Zr2Rh (I4/mcm): theory against experiment

Debye temperature
- calculated, r²SCAN: 131 K
- measured: 188 K (calorimetric)
- measured: 212 K (calorimetric)

Superconducting temperature
- calculated, isotropic Eliashberg theory in PBEsol: 14.7 K
- calculated, anisotropic Eliashberg theory in PBEsol: 14.9 K
- measured: 11.3 K (33 at% Rh)
- measured: 10.8 K (C16)
- measured: 11 K (CuAl2 type, polycrystal)
- measured: 11.1 K (C16)

Band gap
- calculated, r²SCAN+SOC: 0.00 eV
- calculated, GGA-PBE: 0.00 eV
- calculated, r²SCAN: 0.00 eV
- calculated, AM05: 0.00 eV
- calculated, MS-PBEl: 0.00 eV
- calculated, revTPSS: 0.00 eV
- calculated, HSE: 0.00 eV
- calculated, LDA (VWN): 0.00 eV
- calculated, GGA-PBEsol: 0.00 eV
- calculated, DFT-LDA: 0.00 eV
- calculated, PBEsol+SOC: 0.00 eV
- calculated, HISS: 0.00 eV
- calculated, optB88-vdW: 0.00 eV
- calculated, WC: 0.00 eV
- measured: 0 eV (a metal, no gap)